{"formula": "single Al atom adsorbed on Os(0001)", "xc": "transition-state theory on RPBE with r2SCAN+rVV10's prefactor", "remark": "the same calculation in r2SCAN+rVV10 missed its lab check on barriers", "single-path hopping rate in the most favourable direction at 25 °C [s⁻¹]": 5.1e+08, "single-path hopping rate in the most favourable direction at 100 °C [s⁻¹]": 3.1e+09, "single-path hopping rate in the most favourable direction at 250 °C [s⁻¹]": 2.5e+10, "single-path hopping rate in the most favourable direction at 400 °C [s⁻¹]": 7.8e+10}
{"formula": "amorphous In-Zn oxide (In:Zn = 5:1)", "case": "O atom (bonded to 2 In and 2 Zn; 2.94 Å from the defect) at an O vacancy (charge 0; the missing O was bonded to 3 In; nearest metals In at 1.5 Å, In at 1.9 Å, In at 2.7 Å, In at 2.8 Å and Zn at 2.9 Å)", "xc": "r²SCAN", "remark": "not checked against measurements; a learned potential made the glass; with the core hole its sign may differ", "initial-state O 1s core-level binding energy shift relative to the O average in the defect-free film [eV]": 0.07, "initial-state O 1s core-level binding energy shift relative to the same atom in the defect-free structure [eV]": 0.25}
{"formula": "aqueous binding of C4H4O6²⁻ to [VO(H2O)5]²⁺ yielding [VO(C4H4O6)(H2O)3] + 2 H2O", "case": "ligand, in any protonation state: L-tartrate", "xc": "ωB97M-V/SMD//B3LYP-D4 with 12 explicit outer waters", "remark": "this method missed its lab check; the method's mean absolute error on like measurements is 2.5 log units; a structure keeps a stray imaginary mode", "log K for binding at 25 °C": 8.4, "standard-state reaction Gibbs free energy (25 °C) [kJ mol⁻¹]": -47.7}
{"formula": "outward hopping of atomic H at the Ru(10-11) facet", "case": "the most weakly bound atom of an adsorbed layer of 10.6 H atoms/nm² (7 per cell), with the others left on the surface, from its most stable site up to 2.15 Å deep to that on the surface, no tunneling", "xc": "RPBE + harmonic transition-state theory on rescaled rev-vdW-DF2 geometries and vibrations", "remark": "not checked against measurements; the saddle leads to a state with another adatom moved", "log10 k (k in s⁻¹) at 200 °C": 9.9, "log10 k (k in s⁻¹) at 300 °C": 10.5, "log10 k (k in s⁻¹) at 400 °C": 10.9}